We ran SCAN on tetragonal Pt<sub>2</sub>Cu [I4/mmm, #139] and found that its volume per atom is 13.7 Å³ per atom.
We ran GGA-PBEsol on rhombohedral Ga<sub>4</sub>B<sub>3</sub>Sb<sub>7</sub> [R3m, #160] and found that its volume per atom is 23.7 Å³ per atom.
When triclinic ordered Cu<sub>2</sub>ZnSiSe<sub>2.5</sub>S<sub>1.5</sub> [P1, #1] is calculated with r²SCAN, the volume per atom is 19.9 Å³ per atom.
When Ca2Mg4Pd3Pt [Amm2] is calculated with r²SCAN, the volume per atom is 20.7 Å³ per atom.
We ran SevenNet-l3i5 (machine-learned potential) on monoclinic ordered Al<sub>0.5</sub>Sc<sub>0.5</sub>N [C2/m, #12] and found that its volume per atom is 10.1 Å³ per atom.
When stannite Cu<sub>2</sub>HgSnS<sub>4</sub> (-2.4% uniaxial strain along [100]) is calculated with LDA, the volume per atom is 20.2 Å³ per atom.
When TaNbP2 [Pmm2] is calculated with HSE12s, the volume per atom is 15.6 Å³ per atom.
When rhombohedral ordered ZnSi<sub>0.5</sub>Ge<sub>0.5</sub>Se<sub>3</sub> [R3, #146] (-1.5% uniaxial strain along [0001]) is calculated with rVV10, the volume per atom is 22.8 Å³ per atom.
When orthorhombic ordered Cd<sub>0.8</sub>Hg<sub>0.2</sub>Se<sub>0.4</sub>Te<sub>0.6</sub> [Imm2, #44] is calculated with PET-OMat-S (machine-learned potential), the volume per atom is 33.8 Å³ per atom.
When hexagonal LaRu<sub>2</sub>Zn<sub>3</sub> [P6/mmm, #191] is calculated with GGA-PBEsol, the volume per atom is 16.7 Å³ per atom.
We ran N12 on rhombohedral ordered Sn<sub>0.3</sub>Ge<sub>0.3</sub>Si<sub>0.4</sub> [R3m, #160] and found that its volume per atom is 24.5 Å³ per atom.
When tetragonal Mg<sub>2</sub>HgO<sub>3</sub> [P4<sub>2</sub>/mmc, #131] is calculated with GGA-PBEsol, the volume per atom is 16.9 Å³ per atom.
When MgZr3N [Pmmm] is calculated with MACE-MPA-0 (machine-learned potential), the volume per atom is 19.1 Å³ per atom.
When NaSr2RbCl6 [R3] is calculated with vdW-DF2, the volume per atom is 33.2 Å³ per atom.
We ran SevenNet-0 (machine-learned potential) on AgZnVO4 [I-4] (-0.8% biaxial strain in the (100) plane) and found that its volume per atom is 16.0 Å³ per atom.
When Y6PdPtAg4 [I4/mmm] is calculated with BEEF-vdW, the volume per atom is 23.6 Å³ per atom.